{"formula": "(010) surface of m-phase (P21/c) HfO₂", "case": "with water at a chemical potential of -1.5 eV from a free molecule's energy at 0 K, lowest termination found", "xc": "r2SCAN+rVV10", "remark": "not checked against measurements", "water coverage [H2O per nm²]": 7.6}